crystal, space group, system, method, remark, result, experiment
cadmium(II) oxide (CdO), "Fm-3m, no. 225", -0.8% biaxial strain in the (001) plane, WC, -, calculated band gap 0.00 eV, "unstrained CdO (Fm-3m): optical gap 2.1 eV (mostly optical data, may exceed electronic gap)"
La2Au2S5O, P1, -, SevenNet-l3i5+D3(BJ) (machine-learned potential), -, compression modulus 59 GPa, -
HgCd6SeTe6, R3m, -, HSE, -, enthalpy of formation -0.56 eV/atom, -
Zr3NbAg2, "P4/mmm, no. 123", -, r²SCAN, -, "density of states N(E) averaged over approximately E_F ± 0.2 eV 1.082 states/eV per atom; direction-averaged ω_p 4.059 eV; Drude plasma frequency for light polarized in the basal plane 4.435 eV; ħω_p,c 3.175 eV; direction-averaged ρλ 10.97 10⁻¹⁶ Ω m²; basal-plane ρλ 9.217 10⁻¹⁶ Ω m²", -
FeCoAl2, "Fm-3m, no. 225", at 15 GPa, BEEF-vdW, -, calculated band gap 0.00 eV, -
Mg2NiN2, "C2/m, no. 12", -, GGA-PBEsol, without LO-TO splitting, top zone-centre optical mode 714 cm^-1, -
CsScSe2, "R3m, no. 160", -, PET-OMat-S (machine-learned potential), -, compression modulus 37 GPa, -
tetrafluorosilane (SiF4), "I-43m, no. 217", at 6 GPa, LDA, -, calculated band gap 7.75 eV, -
SnGe2SiSe8, "P-4, no. 81", -, sX-LDA, -, calculated minimum direct band gap 1.990 eV, -
Ag2PbGeCl6, R3, -, GGA-PBEsol, -, low-frequency dielectric constant 24.9, -
Ti3TaGa2C2, P3m1, -, GGA-PBEsol, -, V/N 13.5 Å³/atom, -
SrPd2SiAs, "I4mm, no. 107", -, LDA, -, V/N 18.2 Å³/atom, -
β-magnesium silver antimonide, -, +2.25% biaxial strain in the (100) plane, r²SCAN, -, density of states N(E) averaged over approximately E_F ± 0.2 eV 0.116 states/eV per atom; energy difference ΔE with respect to the unstrained lattice 7.826 meV per atom; half-trace of the in-plane stress tensor (compression negative) 2.282 GPa, -
MgCuAl, "Cmcm, no. 63", -, LDA, -, density of states N(E) averaged over approximately E_F ± 0.2 eV 0.285 states/eV per atom, -
Ga3PSb2, "P3m1, no. 156", -, SCAN, -, density of states N(E) averaged over approximately E_F ± 0.2 eV 0.039 states/eV per atom, -
RbNaZnS2, C2/c, on the lattice of CsNaZnS2, LDA, -, calculated minimum direct band gap 1.911 eV, -